Computed values

compound, symmetry, system, theory, remark, result
B3 AlP, -, ruthenium-for-aluminum substitution (Ru_Al), DD-RSH-CAM, -, highest stable charge q 1 e; lowest charge state that is stable -1 e
the gas-phase reaction VBr4 + NH3 → VBr3(NH2) + HBr, -, -, r²SCAN-D4//ωB97M-V, not checked against measurements; the barrier from the reactants' complex may be much higher, one-step activation enthalpy at 298 K relative to the separated reactants 49.8 kJ/mol
"layered hexagonal AlN doped with 8.33 cat% Lu, held flat", -, "on a wurtzite-phase (0001) template at -2% epitaxial strain, single quasirandom Al44Lu4N48 supercell", r²SCAN+rVV10, -, average Bader charge of Al 2.52 e; average Bader charge of Lu 1.89 e; average Bader charge of N -2.47 e
GaAs (F-43m) with C on 3.7% of the As sites (8.1×10²⁰ cm⁻³), -, "periodic array of neutral dopants, at the undoped r2SCAN lattice, no spin-orbit coupling", LAK on r²SCAN geometries, not checked against measurements, depth of EF below the valence-band edge for rigid undoped-host bands with the same hole count 0.247 eV; D(EF) for rigid bands of the pure host at matched hole density 5.2e+21 per eV per cm³
"hydrogenated amorphous silicon carbonitride (a-SiCN:H, 21 at.% H, Si46N32C26H28 cell)", -, "one N2 molecule, at rest in the deepest energy well of a single cell, centered 2.14 Å from the closest atom of the undisturbed matrix, with a closest contact of 2.34 Å between N and H", r²SCAN+rVV10, "the glass is a bond-switching model; bonds of the glass change; for the intact gas, which may also react with the glass", rigid-host harmonic ω_max of the guest 2470 cm⁻¹; harmonic vibrational frequency of the guest's 2nd highest mode with the glass atoms frozen 150 cm⁻¹; 3rd highest harmonic eigenfrequency of the guest with the glass immobilised 130 cm⁻¹; 4th highest harmonic frequency of the guest (host atoms fixed) 120 cm⁻¹; 5th highest harmonic frequency of the guest (host atoms fixed) 90 cm⁻¹; 6th highest harmonic frequency of the guest (host atoms fixed) 80 cm⁻¹
clean SnO2(110) (rutile), -, "ligand transfer O* + CCl4 → O-CCl3* + Cl*, which hands Cl to a top Sn atom (originally bonded to 5 O), 1.29 nm² surface cell", rev-vdW-DF2//r²SCAN+rVV10, not checked against measurements; other bonds change too; sensitive to the slab's thickness, reaction energy referenced to the separated reactants -3.02 eV
rutile TiO2, -, "C2/m structure, (111) layer retaining 50% of its full misfit strain on IrO2", r²SCAN+rVV10, not checked against measurements; its symmetry isn't settled, average bond length at the Ti sites 1.950 angstrom; d_min of Ti bonds 1.893 angstrom; effective co-ordination number of titanium 5.9; max. Ti displacement from ideal site 0.10 angstrom; max. O displacement from ideal site 0.01 angstrom
sp²-bonded a-BN, -, "one Cl2 molecule, min.-energy site, 1 cell, d(center–nearest atom) = 2.63 Å in pristine glass, min. contact d(Cl···N) = 2.25 Å", rev-vdW-DF2 on r²SCAN+rVV10 geometries, "not checked against measurements; the glass is a bond-switching model; for the intact gas, which may also react with the glass", E(host + dissolved gas) − E(host) − E(free gas) -0.04 eV
pre-reaction complex of the gas-phase ligand exchange WO2Cl2 + Zn(C2H5)2 → WO2(C2H5)Cl + Zn(C2H5)Cl, -, spin-zero state, ωB97M-V//ωB97X-D3(BJ), not checked against measurements, ΔH_298 with respect to the isolated reactants -22.5 kJ/mol
monoclinic HfO2, -, "gold-for-hafnium substitution (Au_Hf), charge +2, spin 1/2, about C1 symmetry, nucleus: Au with 6 O at 1.96 to 2.07 Å, part of the defect, 2.86 Å from the atom with the most spin", DD-PBE0 on HSE06 geometries, -, net unpaired spin inside the atomic Voronoi polyhedron -0.002 electrons
gas-phase reaction MoOF4 + Si(CH3)(OSiH3)3 → MoO(CH3)F3 + SiF(OSiH3)3, -, second reactant: a molecular model of a methyl; surface modeled: a low-k organosilicate, transition-state theory with Eckart tunneling on PW6B95-D3(BJ)//ωB97X-D3(BJ) (ωB97X-V for some structures), "not checked against measurements; another of the model's groups binds in the highest saddle, which may lie too low", log10 of the bimolecular rate constant in cm³/(molecule·s) at 100 °C (high-pressure limit) -37.1; log10 of the bimolecular rate constant in cm³/(molecule·s) at 200 °C (high-pressure limit) -32.6; log10 of the bimolecular rate constant in cm³/(molecule·s) at 300 °C (high-pressure limit) -29.7; log10 of the bimolecular rate constant in cm³/(molecule·s) at 400 °C (high-pressure limit) -27.5
clean Si(100)-p(2×2) surface with asymmetric dimers, -, "O atom (in Cl2MoO; bonded to Mo, and to Si of the surface) of reacted MoOCl4 (split into Cl2MoO (on Si) and 2 × Cl (on Si)), θ = 0.85 nm⁻²", r²SCAN on r²SCAN+rVV10 geometries, other products may be lower, ground-state q_Bader(O) -1.26 e
geminal-silanol-terminated α-quartz SiO2(0001) (9.7 OH nm⁻²), -, "etch step (*O)Si(OH)3 + HF(g) → *OH + SiF(OH)3(g) (HF breaking the last Si-O back bond; once the site has reacted with 1 H2O), 1.44 nm² surface cell", transition-state theory on HSE06-D3(BJ)//r²SCAN+rVV10 with a ωB97M-V cluster correction, r2SCAN+rVV10 missed its lab check on barriers, "log10 reaction rate (s⁻¹ per free site, from gas, 1 Torr, 25 °C) -14.2; log10 reaction rate (s⁻¹ per free site, from gas, 1 Torr, 250 °C) -7.2; log10 reaction rate (s⁻¹ per free site, from gas, 1 Torr, 600 °C) -3.4; decadic logarithm of the barrier-crossing rate constant in s⁻¹ from the adsorbed state at 25 °C -8.2; decadic logarithm of the barrier-crossing rate constant in s⁻¹ from the adsorbed state at 250 °C 0.4"
fragmentation Ta(CH3O)3N(a) → Ta(CH3O)2N(a) + CH3O(a) on (10-11)-oriented ε-TaN with nitrogen termination, -, -, optB88-vdW//rev-vdW-DF2, the same calculation in rev-vdW-DF2 missed its lab check, activation barrier relative to the adsorbed reactant 0.48 eV
rutile TiO2, -, "(100) film strained 25% of the way to the lattice of RhO2, space group Pnnm, the ideal rutile cell's axes", LDA, not checked against measurements; functionals disagree on whether it's polar; undoped rutile TiO2 comes out much too soft, polarization P from ionic displacements and formal charges 0.0 μC/cm2
gas-phase reaction InMe2Ph → InMe2 + Ph, -, -, r²SCAN-D4//PBE0-D3(BJ), not checked against measurements, "bond dissociation enthalpy, ΔH_298 279.0 kJ/mol"
a-Al2O3 (7.2 OH/nm²), -, "reaction OH* + CF3COOH → O2CCF3* + H2O, in-plane cell area 1.11 nm², pressure of the gas 10 Pa", transition-state theory on HSE06-D3(BJ)//r²SCAN+rVV10, r2SCAN+rVV10 missed its lab check on sticking probabilities; no saddle was found; one patch of a glass that a learned potential made; the slab has a lower form; with estimated vibrations, "log10 of the net rate per site in s⁻¹ at 150 °C, for this reaction in the absence of competing ones 2.7; log10 of the net rate per site in s⁻¹ at 250 °C, for this reaction in the absence of competing ones 2.6; log10 of the net rate per site in s⁻¹ at 350 °C, for this reaction in the absence of competing ones 2.4; log10 of the net rate per site in s⁻¹ at 450 °C, for this reaction in the absence of competing ones 2.3"
bare Ru(0001), -, "Ru atom (in C9H10O3Ru; bonded to 4 C and O, and to 2 Ru of the surface) of reacted tricarbonyl(2,3-dimethylbutadiene)ruthenium (split into C8H10O2Ru (on Ru) and CO (on Ru)), coverage 0.99 per nm²", r²SCAN ΔSCF on r²SCAN+rVV10 geometries, "its lab check passed, but had no case like this; other products may be lower; less sure for a transition metal in a compound", "Ru 3d5/2 binding energy (referenced to the Fermi level, calibrated to one measured line) 280.25 eV; Ru 3d5/2 CLS relative to the substrate component 0.26 eV; initial-state component of the Ru 3d5/2 binding energy shift with respect to the substrate line -0.18 eV; relaxation contribution to the Ru 3d5/2 chemical shift with respect to the substrate peak 0.44 eV"
bilayer 3R-MoSe2 with stacking sequence AbA-BcB from bottom to top, -, "under +4% biaxial strain, stacking listed bottom to top, anions in uppercase", HSE06 on r²SCAN+rVV10 geometries, not checked against measurements, calculated energy gap 0.9 eV
reaction RhF(NH2)(g) + e⁻ → RhF⁺(g) + NH2(g) + 2e⁻, -, -, B2GP-PLYP-D3(BJ)//ωB97X-D3(BJ), not checked against measurements; a ground state's spin is unsure, thermochemical reaction threshold ΔE(0 K) 11.93 eV
anatase O2Ti, I4_1/amd, "fluorine-nitrogen pair (F_O–N_O), charge 0, atom: N with 3 Ti at 1.89 to 1.92 Å, part of the defect", HSE06 ΔSCF on r²SCAN geometries, such values missed their lab check, N 1s core-level binding energy shift relative to substitutional N on the O site in charge state -1 0.14 eV
gas-phase reaction TaCl4(NiPr2) → TaCl4(NHiPr) + propene, -, -, r²SCAN-D4//PBE0-D3(BJ), not checked against measurements, ΔH_298K for the reaction 66.2 kJ/mol
OZn, -, "arsenic-for-oxygen substitution (As_O), charge +1, spin 1, about C1 symmetry, nucleus: O with 4 Zn at 1.92 to 1.99 Å, 3.34 Å from the atom with the most spin", HSE, -, Np↑ − Np↓ in the atom's PAW sphere 0.050 electrons
tin on the gallium site near the interface of a-SiO2 on a-InGaZnO4, -, "within non-crystalline InGaZnO4, 2.6 Å from interface no. 1", r²SCAN, one site in one model; shallow levels aren't counted, stable charge state across the a-InGaZnO4 band gap 1 e
adsorbed SiHCl2 on W(110), -, -, rev-vdW-DF2, "some starts fell apart, so it may be short-lived", net atoms-in-molecules (AIM) charge of the adsorbate -0.59 e; ΔΦ_ads at an area of 1.14 nm² per adsorbate 0.14 eV; upper end of the adsorbate's harmonic vibrational spectrum 1516 cm⁻¹
gaseous C2F2⁺, -, "doublet, cation of: difluoroacetylene", ωB97X-D3(BJ), -, ZPE correction 0.386 eV; lowest harmonic vibrational wavenumber 244 cm⁻¹; harmonic wavenumber of the highest-frequency mode 2528 cm⁻¹
amorphous In2O3, -, "In atom (bonded to 6 O; to 5 O without the defect; 2.52 Å from the defect) at interstitial H (charge +1; as a hydroxyl; nearest metals In at 2.5 Å, In at 2.6 Å, In at 2.7 Å, In at 2.8 Å and In at 3.0 Å)", HSE06 on r²SCAN geometries, "such values missed their lab check, which had only other elements; a learned potential made the glass", ¹¹⁵In quadrupolar coupling constant C_Q 316 MHz
L12 Rh3Ti, -, -, GGA-PBEsol, not checked against measurements, squared free-carrier (Drude) plasma energy 38.0 eV²
InGaZnO4 (amorphous), -, "O atom (bonded to 2 In and 1 Ga; 3.85 Å from the defect) at an O vacancy (charge +2; the missing O was bonded to 3 In and 1 Ga; nearest metals In at 2.1 Å, Ga at 2.3 Å, In at 2.5 Å, In at 3.0 Å and Ga at 3.3 Å)", LAK on r²SCAN geometries, such values missed their lab check; a learned potential made the glass; includes a lasting rearrangement of the glass, ¹⁷O quadrupole coupling C_Q (eQV_zz/h) 3.72 MHz
gas-phase dissociation GeMe3(OtBu)⁺ → GeMe2(OtBu)⁺ + CH3, -, -, ωB97M-V//ωB97X-D3(BJ), not checked against measurements, dissociation energy D_0 0.90 eV
In-Ga-O in the amorphous phase (In:Ga at. ratio 1:2), -, "O atom (bonded to 3 Ga; 2.87 Å from the defect) (the higher in coupling of 2 such) at an O vacancy (charge 0; the missing O was bonded to 2 In and 1 Ga; nearest metals Ga at 1.6 Å, In at 1.9 Å, In at 2.4 Å, Ga at 3.0 Å and Ga at 3.4 Å)", HSE06 on r²SCAN geometries, such values missed their lab check; a learned potential made the glass, ¹⁷O quadrupole coupling C_Q (eQV_zz/h) 6.54 MHz
InAs (F-43m) with Mg on 3.12% of the In sites (5.6×10²⁰ cm⁻³), -, "periodic array of neutral dopants, at the undoped r2SCAN+rVV10 lattice, no spin-orbit coupling", TASK on r²SCAN geometries, not checked against measurements, E_VBM − EF 0.180 eV; Fermi level position below the conduction band minimum 0.921 eV